Simulation summary

r2SCAN run on tetragonal Ti5Mn4Au intermetallic [P4/mmm] finished: mean Bader charge (Ti) = 1.16 e, mean Bader charge (Mn) = -1.13 e, mean Bader charge (Au) = -1.26 e
r2SCAN run on trigonal HfTi3Mn8 intermetallic [P3m1] finished: mean Bader charge (Hf) = 1.18 e, mean Bader charge (Ti) = 1.17 e, mean Bader charge (Mn) = -0.59 e
r2SCAN run on orthorhombic La2Rh3In5 intermetallic [Cmc2_1] finished: mean Bader charge (La) = 1.42 e, mean Bader charge (Rh) = -1.15 e, mean Bader charge (In) = 0.12 e
r2SCAN run on orthorhombic Pd4Sn intermetallic [Fdd2] finished: mean Bader charge (Pd) = -0.22 e, mean Bader charge (Sn) = 0.86 e
r2SCAN run on trigonal Ge2 In1 La6 S14 [P3] finished: mean Bader charge (La) = 1.95 e, mean Bader charge (In) = 1.34 e, mean Bader charge (Ge) = 1.30 e, mean Bader charge (S) = -1.12 e
r2SCAN run on tetragonal Pd3Ga intermetallic [P4/mbm] finished: mean Bader charge (Pd) = -0.24 e, mean Bader charge (Ga) = 0.72 e
r2SCAN run on HoRuGe [Pnma] finished: mean Bader charge (Ho) = 1.53 e, mean Bader charge (Ru) = -1.00 e, mean Bader charge (Ge) = -0.52 e
r2SCAN+rVV10 run on orthorhombic indium oxide bromide (InOBr) [Pmmn] finished: mean Bader charge (In) = 1.83 e, mean Bader charge (O) = -1.30 e, mean Bader charge (Br) = -0.53 e